When Sr2CoO4 in Cmmm is calculated with r2SCAN+U, the atomic volume is 13.1 A^3/atom.
When Cs2PSe5 in P-1 is calculated with r2SCAN+rVV10, the atomic volume is 34.6 A^3/atom.
When PtAuPb in Cmcm is calculated with r²SCAN, the atomic volume is 20.6 A^3/atom.
We ran GGA-PBE on TiNb2MoN4 in R-3m and found that its atomic volume is 10.3 A^3/atom.
We ran r²SCAN on Ho6OsAu2 in P-62m and found that its atomic volume is 24.9 A^3/atom.
We ran r2SCAN+U on Li2Ca3V2F12 in C2/m and found that its atomic volume is 13.5 A^3/atom.
We ran r²SCAN on VGaB2 in P3m1 and found that its atomic volume is 10.6 A^3/atom.
We ran r²SCAN on NaBa4CuO4(CO3)2 in I-42m and found that its atomic volume is 14.5 A^3/atom.
We ran r²SCAN on Sr5PtHg2 in Fmmm and found that its atomic volume is 34.8 A^3/atom.
When EuMgPBr in R-3m is calculated with r2SCAN+rVV10, the atomic volume is 26.7 A^3/atom.
When NiBi2 in C2/m is calculated with r2SCAN+rVV10, the atomic volume is 23.5 A^3/atom.
We ran r²SCAN on Sc2O in R-3m and found that its atomic volume is 15.6 A^3/atom.
We ran r²SCAN on AgCu2PS4 in Pmn2_1 and found that its atomic volume is 18.5 A^3/atom.
When TiNiB in Pnma is calculated with r²SCAN, the atomic volume is 10.3 A^3/atom.
When FeCo2Si2 in C2/m is calculated with r²SCAN, the atomic volume is 10.6 A^3/atom.
When Ag2Cd(CN)4 in P2/m is calculated with r²SCAN, the atomic volume is 18.1 A^3/atom.
When TlZnVO4 in P6_3 is calculated with r²SCAN, the atomic volume is 17.0 A^3/atom.
We ran r2SCAN+rVV10 on Cs2LiAs7 in P2_1 and found that its atomic volume is 31.4 A^3/atom.
When Th3NbIn2Sn3 in Cmcm is calculated with r²SCAN, the atomic volume is 26.8 A^3/atom.
When BaBeCoO4 in P6_3 is calculated with r2SCAN+U, the atomic volume is 13.9 A^3/atom.
When CuCo(TeO3)2 in P2_1/c is calculated with r²SCAN, the atomic volume is 12.1 A^3/atom.
We ran r2SCAN+rVV10 on K2HfS3 in Cmc2_1 and found that its atomic volume is 28.1 A^3/atom.
When AlB2-type NbB2 in P6/mmm is calculated with GGA-PBE, the atomic volume is 9.3 A^3/atom.
When Sc3Ni2CuAl3 in P-6 is calculated with r²SCAN, the atomic volume is 16.0 A^3/atom.